DFT results

CH5BN2S (space group Pnma); r2SCAN+rVV10; me* along a: 0.59 m₀; electron effective mass me* along the c direction: 0.81 m₀; electron m* (∥ b): 1.2 m₀
C8H16FeN4Na2O4S2 (space group P21/c); r2SCAN+rVV10; bulk modulus: 25 GPa
Ca5LaTe6 (space group C2/m); r2SCAN+rVV10; C46: 13.0 GPa
TlBeGaBr4 (space group P21/m); r2SCAN+rVV10 shifted to the HSE06 gap; threshold energy for direct absorption of 1 per micrometer: 3.96 eV; calculated blueshift of the absorption onset from the bandgap: 0.28 eV; threshold energy for direct absorption of 10 per micrometer: 4.35 eV; 589 nm absorption coefficient due to k-conserving transitions: 0.00 per μm; ideal solar cell efficiency η (thickness L = 0.5 μm, direct absorption): 0.1 %
TiTaW4 (space group Cmmm); r2SCAN; titanium 3d density of states at the Fermi energy per eV per titanium atom: 0.71; tantalum 5d density of states at the Fermi energy per eV per tantalum atom: 0.43; tungsten 5d density of states at the Fermi energy per eV per tungsten atom: 0.53
La2Pd2Al (space group C2/c); r2SCAN; C46: 0.4 GPa
CeS (space group Fm-3m); r2SCAN; real part of the dielectric constant at a wavelength of 633 nm: -1.9; ε″(633 nm): 9.2
SrMgRu2O8 (space group P-3m1); r2SCAN shifted to the HSE06 gap; long-wavelength index of refraction: 2.04; high-frequency dielectric constant ε∞: 4.15; refractive index at a wavelength of 589 nm: 2.18; static electronic birefringence: 0.082; Δn at 589 nm: 0.149; threshold energy for direct absorption of 1 per micrometer: 2.54 eV